Simulation summary

formula; space group; case; method; remark; result
Co₃Pd(100) surface; I4/mmm; 3.6 Å thick; HSE06; doubtful: the run may have ended in a false, metastable or unconverged electronic or spin state; "density of states within about 0.2 eV of the Fermi level 0.266 states/eV per atom; spin polarisation near the Fermi level -15.52 %; largest spin moment on one atom 2.345 μB"
Hf₆Sb₂As(101̄0) surface; P6̄2m; 19.4 Å thick; r²SCAN+SOC; doubtful: the cells may differ in a second way, such as a distortion that only some of them made, so their differences needn't come from the stated change; density of states within about 0.2 eV of the Fermi level 0.640 states/eV per atom
Zr₄N₃(100) surface; I4/mmm; 4.5 Å thick; HSEsol; -; density of states within about 0.2 eV of the Fermi level 0.292 states/eV per atom
Zr2VN2; C2/m; (110) surface, 8.2 Å film; LDA; -; density of states within about 0.2 eV of the Fermi level 0.630 states/eV per atom
SrMg₆La₅; -; (001) thin film, ~8 Å slab cut parallel to {110} of the cubic parent structure, with Lu occupying the outermost La sites; PBEsol; doubtful; density of states within about 0.2 eV of the Fermi level 1.147 states/eV per atom
Pt₂Cu₃(110) surface; P4₂/m; 8.2 Å thick; HISS; -; density of states within about 0.2 eV of the Fermi level 0.365 states/eV per atom
ZrW4Mo5; P4/mmm; (101) surface, 9.3 Å film; r²SCAN; -; density of states within about 0.2 eV of the Fermi level 0.852 states/eV per atom
HfZrBi(110) surface; I4mm; 10.6 Å thick; r²SCAN+SOC; -; density of states within about 0.2 eV of the Fermi level 1.081 states/eV per atom
Pd₆SnSb₂(101̄0) surface; P6̄2m; 12.9 Å thick; MS-PBEl; -; density of states within about 0.2 eV of the Fermi level 0.380 states/eV per atom
Mg₂HfGa₅(100) surface; I4/mmm; 4.0 Å thick; HSE06; -; density of states within about 0.2 eV of the Fermi level 0.523 states/eV per atom
V₃CoNi₂Si₃(112̄0) surface; P3m1; 5.6 Å thick; r²SCAN; -; density of states within about 0.2 eV of the Fermi level 0.843 states/eV per atom
Ti₃VC₂N₂(010) surface; Cm; 4.5 Å thick; HSE06; -; density of states within about 0.2 eV of the Fermi level 0.283 states/eV per atom
Mg₂FeGa₃(101̄0) surface; P6₃/mmc; 4.5 Å thick; LDA; -; "density of states within about 0.2 eV of the Fermi level 0.667 states/eV per atom; largest spin moment on one atom 1.884 μB"
MgYPt₂Si₂(112̄0) surface; P3̄m1; 6.3 Å thick; HSE06; doubtful; density of states within about 0.2 eV of the Fermi level 0.396 states/eV per atom
β-tungsten(311) surface; -; 4.4 Å thick; PBEsol; -; density of states within about 0.2 eV of the Fermi level 0.958 states/eV per atom
NiAs-type IrSb(112̄0) surface; -; 10.0 Å thick; PBEsol; -; density of states within about 0.2 eV of the Fermi level 0.521 states/eV per atom
CoCu₃; C2/m; -; HISS; -; "density of states within about 0.2 eV of the Fermi level 0.222 states/eV per atom; spin polarisation near the Fermi level -14.98 %; largest spin moment on one atom 1.954 μB"
La3Ga2Ge4; C2/m; (001) surface, 8.5 Å film; HSE06; -; density of states within about 0.2 eV of the Fermi level 0.369 states/eV per atom
LaMnTiGe₂; I4̄m2; -; PBEsol; -; "density of states within about 0.2 eV of the Fermi level 0.598 states/eV per atom; spin polarisation near the Fermi level -43.29 %; largest spin moment on one atom 2.238 μB"
Fe₅Ir(100) surface; Cmmm; 6.1 Å thick; r²SCAN; -; "density of states within about 0.2 eV of the Fermi level 0.704 states/eV per atom; spin polarisation near the Fermi level -58.72 %; largest spin moment on one atom 2.984 μB"
Sc₂Au₃Ag(110) surface; P4mm; 7.4 Å thick; HSEsol; -; density of states within about 0.2 eV of the Fermi level 0.521 states/eV per atom
Au₇Ag₂(0001) surface; P3̄1m; 14.2 Å thick; HSE06; -; density of states within about 0.2 eV of the Fermi level 0.235 states/eV per atom
Mn₂Fe(100) surface; C2/m; 17.3 Å thick; HSE06; -; density of states within about 0.2 eV of the Fermi level 0.686 states/eV per atom
RuRh₃(110) surface; P4/mmm; 5.7 Å thick; SCAN+rVV10; -; density of states within about 0.2 eV of the Fermi level 1.384 states/eV per atom